DFT results

r2SCAN+SOC run on hexagonal Zr3O (P6322, No. 182) finished: density of states N(E) averaged over approximately EF ± 0.4 eV = 0.631 states/eV per atom
PBEsol run on trigonal Y3IrPtAgIn3 (P3, No. 143), neutral silver on the indium site, supercell of 27 atoms finished: density of states N(E) averaged over approximately EF ± 0.4 eV = 0.574 states/eV per atom
PBEsol run on HfTi3P5 (Cm) finished: density of states N(E) averaged over approximately EF ± 0.4 eV = 0.425 states/eV per atom, enthalpy of mixing ΔH_mix from the I4/m end members Ti4P5 and Hf4P5 = 19.77 meV per atom
PBEsol run on MoSi2-type Ti2Pd (I4/mmm), Rh substituting for Ti, 1 in 18 finished: density of states N(E) averaged over approximately EF ± 0.4 eV = 0.872 states/eV per atom